First-principles data

underdense amorphous InGaZnO4 of density 4.75 g/cm³, Zn atom (bonded to 4 O and 1 H; to 4 O without the defect; 2.15 Å from the defect) at an O vacancy holding one H (charge -1; as H on metal; the missing O was bonded to 3 In; nearest metals In at 1.6 Å, In at 1.9 Å, In at 2.1 Å, Zn at 3.0 Å and Zn at 3.3 Å); r2SCAN (remark: not checked against measurements; a learned potential made the glass; it may ionize in a larger cell; metals trap two of the electrons, and in HSE06 such forms are almost never as stable as charge +1; without the cell's charged background, about 0.2 eV higher per unit of positive charge; with the core hole its sign may differ); initial-state Zn 1s core-level shift (CLS) from the mean Zn binding energy in the defect-free film -0.34 eV; change in the atom's initial-state Zn 1s binding energy on introducing the defect -0.24 eV